DFT results

| Crystal | Space group | Case | Method | Remark | Result |
|---|---|---|---|---|---|
| bare amorphous InGaZnO4 | - | N atom (in C8H24N4Ta; bonded to 2 C and Ta; N-C 1.45 to 1.46 Å, N-Ta 2.00 Å; one of 2 alike) of the adsorbed product of the step Ta(NMe2)5 → Ta(NMe2)4* + NMe2*, coverage 0.86 per nm² | PBEsol ΔSCF on r2SCAN+rVV10 geometries | its lab check passed, but had no case like this; one small patch, and a learned potential made the glass; the product may have lower forms | N 1s core ionization energy (relative to the vacuum level of the surface with no adsorbate, calibrated using one experimental peak) 404.03 eV |
| a-InGaZnO (In:Ga:Zn = 4:1:1) | - | Ga atom (with a share of the trapped electrons; neighbours O at 1.84, 1.89 and 1.97 Å; nearest metal In at 2.71 Å; 2.24 Å from the defect) at an O vacancy holding one H (charge -1; as H on metal; the missing O was bonded to 2 In and 2 Ga; nearest metals Ga at 1.8 Å, Ga at 2.2 Å, In at 2.3 Å, In at 2.3 Å and Ga at 3.4 Å) | LAK on r2SCAN geometries | such values missed their lab check; a learned potential made the glass; the structure isn't a minimum in HSE06; it may ionize in a larger cell; metals trap two of the electrons, and in HSE06 such forms are almost never as stable as charge +1 | ⁷¹Ga QCC (C_Q) -27.0 MHz; EFG asymmetry parameter η 0.65 |
| Sn at the Cu(111)/C-terminated 3C-SiC(-1-1-1) coincidence interface | - | 1 solute per 0.72 nm², 13:9 surface unit cell match, twist angle 13.9°, SiC strain -1.4% and -1.4% | r2SCAN | not checked against measurements; an idealized interface, with no sites tried inside the SiC | free-surface segregation energy of a substitutional solute in copper, segregated to the Cu fracture surface (negative if bound) -1.51 eV |
| ZrAl | Cmcm | V$_{\mathrm{Zr}}$ | r2SCAN | not checked against measurements; its lowest form is Al vacancy plus Al on Zr's site; uses lower magnetic states in which it wasn't relaxed | a-axis migration volume 8.8 Å^3; Vineyard prefactor for migration along a 1.1 THz; absolute value of the saddle-point imaginary phonon frequency for diffusion along a 2.0 THz |
| Ti | P63/mmc | randomly placed interstitial N atoms, 12.0 per 100 lattice sites | PBEsol | - | Fermi-level DOS per atom 0.77 states/(eV atom) |
| amorphous Ga-Zn oxide (Ga:Zn = 1:1) | - | Zn atom (bonded to 4 O; 2.42 Å from the defect) at an O vacancy holding one H (charge -1; as H on metal; the missing O was bonded to 1 Ga and 3 Zn; nearest metals Ga at 1.5 Å, Zn at 1.7 Å, Zn at 1.8 Å, Zn at 2.0 Å and Ga at 3.3 Å) | LAK on r2SCAN geometries | such values missed their lab check; a learned potential made the glass; metals trap two of the electrons, and in HSE06 such forms are almost never as stable as charge +1 | electric quadrupole interaction constant C_Q(⁶⁷Zn) 20.7 MHz |
| a-Al$_2$O$_3$ (7.2 OH/nm²) | - | Hf atom (bonded to 4 Cl, and to 3 O of the surface) of intact adsorbed HfCl4, at a coverage of 0.90/nm² | r2SCAN ΔSCF on r2SCAN+rVV10 geometries | its lab check passed, but had no case like this; one small patch, and a learned potential made the glass; the surface is metastable, as it has a lower form; its calibration, in a metal, may not carry over; a bond of the surface opens; less sure for a transition metal in a compound | Hf 4f7/2 core ionization energy (relative to the vacuum level of the surface with no adsorbate, calibrated using one experimental peak) 22.39 eV |
| CaNi12B6 | R-3m | r2SCAN structure | PBEsol | - | v$_F$ (Fermi-surface average) 3.02 ×10⁵ m/s |
| gas-phase formation of TaClF$_4$ and TiCl$_3$F from TaF$_5$ and TiCl$_4$ via ligand exchange | - | - | r2SCAN-D4//ωB97X-D3(BJ) | not checked against measurements | ΔH$_r$(T = 298 K) 5.6 kJ mol⁻¹ |
| elementary step SiF$_3$* + * → SiF$_2$* + F* on Mo(111) | - | - | harmonic transition-state theory on r2SCAN+rVV10//rev-vdW-DF2 | the same calculation in rev-vdW-DF2 missed its lab check on barriers | log₁₀ of the forward rate constant k$_f$ (s⁻¹) at 200 °C 6.9; log₁₀ of the forward rate constant k$_f$ (s⁻¹) at 300 °C 8.1; log₁₀ of the forward rate constant k$_f$ (s⁻¹) at 400 °C 8.9; log10 k$_b$ (s⁻¹ per site, unit coverages) at 300 °C 8.5 |
| dehydrated amorphous SiO$_2$ with strained, exposed Si sites and 1.4 free OH/nm² | - | O atom (bonded to C, and to Si of the surface) of intact adsorbed HCOOH, at a coverage of 0.69/nm² | r2SCAN ΔSCF on r2SCAN+rVV10 geometries | its lab check passed, but had no case like this; one small patch, and a learned potential made the glass; the surface is metastable, as it has a lower form; at best metastable, as a reacted form is lower; less sure, as electrons probably drifted into a level that the hole pulls down | O 1s core ionization energy (relative to the vacuum level of the surface with no adsorbate, calibrated using one experimental peak) 540.96 eV; O 1s core-level shift with respect to the substrate line 2.79 eV; O 1s XPS shift due to final-state effects, measured from the substrate's own peak 0.07 eV |
| gas-phase negative ion formation via e⁻ + TiCl$_3$I → TiCl$_2$I⁻ + Cl | - | - | PBE0-D3(BJ)//ωB97X-D3(BJ) | not checked against measurements | minimum energy thermochemically required for the reaction at 0 K 1.55 eV |
| MgAl2O4 spinel | Fd-3m | Cr on Al's site | HSE06 | this method missed its lab check on levels | ZPL position for electron capture by a center of charge +1 5.70 eV; Franck-Condon shift d$_{FC}$ for capture of an electron by a center of charge +1 1.09 eV; ⟨ħω⟩ (e⁻ capture, initial q = +1) 90 meV; lower bound on the Huang–Rhys factor S for electron capture in charge state +1 12.1; classical electron capture barrier for charge state +1 4.89 eV; PL band maximum ħω_max for radiative capture of a CBM electron in charge state +1 4.61 eV |
| YNi$_2$B$_2$ | C2/c | r2SCAN-relaxed structure, b < c < a | r2SCAN + SOC + Boltzmann transport with a constant relaxation time | the same calculation in r2SCAN missed its lab check on Hall coefficients for a constant mean free path; so anisotropic that a polycrystal's value can lie far from the mean | ordinary R$_H$ at 295 K (low-field limit, directional average, negative if electron-like) 1.09 ×10⁻¹⁰ m³/C |
| polar orthorhombic (Pca21) ZrO2 with Ni on 6.25% of the cation sites and compensating vacancies on 3.12% of the O sites | - | stress-free, one quasi-random Zr30Ni2O62 cell | HSE06 on r2SCAN+rVV10 geometries | not checked against measurements | calculated electronic band gap (counting any defect levels) 4.40 eV |
| Si | - | N$_{\mathrm{Si}}$–Zn$_{\mathrm{Si}}$ complex, charge 0, spin 1/2, about Cs symmetry, nucleus: Si with 4 Si at 2.36 to 2.38 Å, 2.36 Å from the atom with the most spin, mean of 2 alike | HSE06 | - | Voronoi atomic spin population ρ 0.047 electrons; s-projected spin magnetization within the atom's PAW sphere 0.002 electrons; p-projected spin magnetization within the atom's PAW sphere 0.017 electrons; N$_d$↑ − N$_d$↓ in the atom's PAW sphere 0.003 electrons |